| crystal | functional | closest atomic contact across the interface [Å] | interfacial dipole [eV] |
|---|---|---|---|
| tetragonal HfO2(100)/cubic Si(100) interface, lattice match 2 | r2SCAN+rVV10 | 1.70 | -2.31 |